formula, symmetry, functional, site-averaged ACBN0 Hubbard correction U for the p manifold of the anion with the highest electronegativity [eV]
Cu2CdO4, "I4_1/a, #88", PBEsol with ACBN0's U's, 3.4
sphalerite-type cadmium selenide, -, PBEsol with ACBN0's U's, 4.5